- Lu2O5Zr (space group Cmcm), (010) surface plane, 10.9 Å film: PBEsol electron affinity χ 3.26 eV
- MgO6Sc2Sn, thin film exposing the (10-10) face, about 9 Å thick (on the ordered crystal's own axes), with In for the outermost Sc: LDA electron affinity χ 5.35 eV
- scheelite-type yttrium orthovanadate (space group I41/a), (101) surface plane, 9.1 Å film: r²SCAN electron affinity χ 2.91 eV
- GaAlS2Se (space group Cm), (010) surface, 9.3 Å film: PBEsol (remark: doubtful: the cells may differ in a second way, such as a distortion that only some of them made, so their differences needn't come from the stated change) electron affinity χ 4.08 eV
- AgAs2AuCa2 (space group P-6m2), (11-20) surface plane, 8.8 Å film: LDA electron affinity χ 3.67 eV
- H2HfSe (space group R-3m), 2D sheet, 3 layers: HSE12s+SOC electron affinity χ 4.62 eV
- TeAsCl, neutral Te vacancy in a sheet, 36-atom cell: PBEsol (remark: doubtful) electron affinity χ 4.90 eV
- Al2Ga3P2Sb3 (space group Cm), (010) surface plane, 8.3 Å film: PBEsol electron affinity χ 4.19 eV
- CuRb2Se4Ta (space group Fddd), (010) surface plane, 17.3 Å film: HISS electron affinity χ 2.76 eV
- Cs2RbMnO4 (space group Imm2), (100) surface, 12.5 Å film: PBEsol electron affinity χ 1.80 eV
- Ag2SiTe3 (space group Cmc21), (010) surface, 11.4 Å film: PBEsol electron affinity χ 4.33 eV
- BaHfP2 (space group R-3m), (11-20) surface plane, 7.8 Å film: HSE06 electron affinity χ 2.74 eV
- orthorhombic-I hafnium oxide, (010) surface plane, 15.0 Å film: HISS+SOC electron affinity χ 2.68 eV [lab value: HfO2 (phase not stated): electron affinity = 2.5 eV]
- hexagonal lanthanum oxide, (10-11) surface plane, 8.9 Å film: PBEsol electron affinity χ 1.01 eV [lab value: La2O3 (P-3m1): electron affinity = 1.9 eV]
- Br4Cl2Rb2Te (space group I4/m), (101) surface plane, 6.1 Å film: SCAN+rVV10 electron affinity χ 3.80 eV
- BBrMg2N2, thin film exposing the (010) face, about 10 Å thick, with Al for the outermost B: HISS electron affinity χ 2.65 eV
- N2S3Cl2 (thiodithiazyl dichloride), Br-for-S substitution (Br_S) (site 3 of 3) in a sheet, 1 in 15: PBEsol (remark: doubtful) electron affinity χ 5.04 eV
- CdHgTe4Zn2 (space group Cm), (010) surface plane, 6.6 Å film: PBEsol+D3(BJ) electron affinity χ 3.48 eV
- GeI3In (space group Cmcm), (110) surface plane, 8.3 Å film: r²SCAN electron affinity χ 3.55 eV
- Cu2GeSSe2 (space group Cmc21), (100) surface plane, 17.3 Å film: PBEsol electron affinity χ 4.46 eV
- HfPt2S2Se4 (space group C2/m), 2D sheet, 1 layer: r2SCAN+D3(BJ) electron affinity χ 4.61 eV
- AlInPSb (space group R3m), (11-20) surface plane, 6.3 Å film: r²SCAN electron affinity χ 4.62 eV
- PbZnTe2, sheet: PBEsol+D3 (remark: doubtful) electron affinity χ 4.35 eV
- CdMgSTe (space group R3m), (11-20) surface plane, 4.3 Å film: r2SCAN+D3(BJ)-ATM electron affinity χ 3.15 eV